| formula | symmetry | method | wavenumber of the lowest-lying optical phonon at the Brillouin zone centre (negative if imaginary) [cm^-1] |
|---|---|---|---|
| Sn<sub>4</sub>Ni<sub>3</sub> | C2/m, #12 | DFT-PBEsol | 96.04 |
| zinc metaborate | Cccm | SevenNet-l3i5 (machine-learned potential) | -105.6 |